Crystal & Symmetry & System & Functional & Remark & Result \\
\hline
Y5In3 & C2/c & Zr_Y (6-fold site), 1 out of 20 & PBEsol & doubtful: the average over energy may be far from the value at the Fermi level itself, and can even change the other way & average DOS within approximately ±0.4 eV of the Fermi level 0.982 states/eV per atom \\
Zr4CoNi & I422 & neutral Co_Ni, 24-atom simulation cell & r²SCAN+rVV10 & - & average DOS within approximately ±0.4 eV of the Fermi level 1.131 states/eV per atom \\
Hf3Zr3ZnBi2 & P31m & neutral Zn_Zr, 27-atom simulation cell & PBEsol & - & average DOS within approximately ±0.4 eV of the Fermi level 0.664 states/eV per atom \\
CuI3 & P-1 & neutral O_i, 32-atom simulation cell & SCAN+rVV10 & - & average DOS within approximately ±0.4 eV of the Fermi level 0.491 states/eV per atom \\
TaW2 & I4/mmm & Mo_W, 1 out of 18 & HSE06 & - & average DOS within approximately ±0.4 eV of the Fermi level 0.376 states/eV per atom \\
Ti2ZnN MAX phase & - & Bi_Ti, 25% Bi-doped & AM05 & - & average DOS within approximately ±0.4 eV of the Fermi level 0.477 states/eV per atom \\
Mg4La5Al & P4/mmm & - & LDA & - & average DOS within approximately ±0.4 eV of the Fermi level 1.017 states/eV per atom \\
MnFe2Co2 & P3m1 & Ga_Fe (next to 9 Fe and 3 Mn), 25% Ga-doped & HISS & - & average DOS within approximately ±0.4 eV of the Fermi level 0.314 states/eV per atom; spin polarization near the Fermi level -34.49 %; net spin magnetic moment per cell 25.69 μ_B; maximum site-projected spin moment 4.253 μ_B \\
NbRu6Al5 & C2/m & - & r²SCAN+rVV10 & - & average DOS within approximately ±0.4 eV of the Fermi level 0.623 states/eV per atom \\
TiPtSTe3 & P3m1 & N_S, 1 out of 4 & r2SCAN & - & average DOS within approximately ±0.4 eV of the Fermi level 0.312 states/eV per atom; net spin magnetic moment per cell 0.000 μ_B; maximum site-projected spin moment 0.000 μ_B \\
AgCuGa4 & P4/mmm & - & PBEsol & - & average DOS within approximately ±0.4 eV of the Fermi level 0.307 states/eV per atom \\
Sn3SiGe4 & Amm2 & neutral Sn vacancy (next to 2 Ge, 1 Si and 1 Sn), 32-atom cell & LDA & doubtful: a label or description may not fit the structure that was computed & average DOS within approximately ±0.4 eV of the Fermi level 0.230 states/eV per atom \\
Zr3TaN4 & R-3m & - & SG4 & - & average DOS within approximately ±0.4 eV of the Fermi level 0.351 states/eV per atom \\
PtPd6Cu & P4/mmm & neutral Vac_Cu, 32-atom simulation cell & PBEsol & - & average DOS within approximately ±0.4 eV of the Fermi level 1.481 states/eV per atom \\
SrMnP & P4/nmm & Fe_Mn, 1 out of 8 & r²SCAN+rVV10 & doubtful: the cells may be in different spin or electronic states, so their differences needn't come from the stated change & average DOS within approximately ±0.4 eV of the Fermi level 0.493 states/eV per atom; spin polarization near the Fermi level -48.59 %; net spin magnetic moment per cell 29.74 μ_B; maximum site-projected spin moment 3.944 μ_B \\
NiTeO2 & R-3m & - & r²SCAN+rVV10 & - & average DOS within approximately ±0.4 eV of the Fermi level 0.267 states/eV per atom; maximum site-projected spin moment 1.625 μ_B \\
Y4IrTe3 & Cmmm & Sc_Y (next to 2 Ir and 4 Te), 1 out of 16 & r2SCAN & - & average DOS within approximately ±0.4 eV of the Fermi level 0.617 states/eV per atom \\
V5Se4 & I4/m & Cu substituting for V (7-fold site), 1 in 15 & r2SCAN & - & average DOS within approximately ±0.4 eV of the Fermi level 0.680 states/eV per atom \\
Sc6P2S3O & P-1 & neutral Vac_Sc (next to 2 O, 1 P and 3 S), 36-atom simulation cell & r²SCAN+D3(BJ)-ATM & - & average DOS within approximately ±0.4 eV of the Fermi level 0.344 states/eV per atom \\
Fe4Pt5Pd & P4/mmm & Ni_Fe (site 2 of 2), 25% Ni-doped & r2SCAN & - & average DOS within approximately ±0.4 eV of the Fermi level 0.794 states/eV per atom; spin polarization near the Fermi level -49.55 %; net spin magnetic moment per cell 12.59 μ_B; maximum site-projected spin moment 3.296 μ_B \\
TaNb2CN2 & P3m1 & neutral Vac_Nb (site 1 of 4), 48-atom simulation cell & PBEsol & - & average DOS within approximately ±0.4 eV of the Fermi level 0.317 states/eV per atom \\
MgYAl4 & P-3m1 & - & PBEsol & - & average DOS within approximately ±0.4 eV of the Fermi level 0.464 states/eV per atom \\
Fe2Co3 & I4/mmm & neutral Vac_Fe, 25-atom simulation cell & PBEsol & - & average DOS within approximately ±0.4 eV of the Fermi level 0.870 states/eV per atom; spin polarization near the Fermi level -57.50 %; net spin magnetic moment per cell 49.35 μ_B; maximum site-projected spin moment 2.709 μ_B \\
Ta6VRu & I4/mmm & - & vdW-DF3-opt1 & - & average DOS within approximately ±0.4 eV of the Fermi level 0.979 states/eV per atom \\